Simulation summary

We ran r2SCAN+rVV10 on In2AlPS3 in Cm and found that its shear modulus G is 20 GPa and its Young's modulus is 51 GPa.
We ran r2SCAN+U+rVV10 on NiP4O11 in P21/c, no. 14 and found that its shear modulus G is 34 GPa and its Young's modulus is 78 GPa.
When BiMnO(AsO4) in P-1 is calculated with r2SCAN+U, the shear modulus G is 31 GPa and the Young's modulus is 81 GPa.
We ran r2SCAN on Mn11Ge8 in Pnma and found that its shear modulus G is 63 GPa and its Young's modulus is 149 GPa.
We ran r2SCAN on orthorhombic TiNiSi in Pnma, no. 62 and found that its shear modulus G is 115 GPa and its Young's modulus is 286 GPa.
We ran r2SCAN on Ru4Al3Ge in Pmmm and found that its shear modulus G is 117 GPa and its Young's modulus is 301 GPa.
We ran r2SCAN on Ni2Nb8O15 in C2/c and found that its shear modulus G is 76 GPa and its Young's modulus is 203 GPa.
When SrIr2Ge2 in I4/mmm is calculated with r2SCAN, the shear modulus G is 73 GPa and the Young's modulus is 177 GPa.